First-principles data

PBE0-D3(BJ)/SMD//B3LYP-D4 run on aqueous Si–N bond cleavage in Si(NHSiH3)2(OH)-NHSiH3 (Si3N4 cluster model) by H2O with the assistance of H2SO4, with 3 extra water molecules treated explicitly, 1 mol L⁻¹ preassembled etchant, via an associative pathway (remark: this method missed its lab check; the change with temperature is unreliable; ωB97M-V's Si-N barriers are far below those from measured etch rates) finished: log10 of the pseudo-first-order Eyring rate constant per bond in s⁻¹ at 80 °C and 1 mol/L preassociated etchant = 5.8, log10 of the pseudo-first-order Eyring rate constant per bond in s⁻¹ at 160 °C and 1 mol/L preassociated etchant = 5.3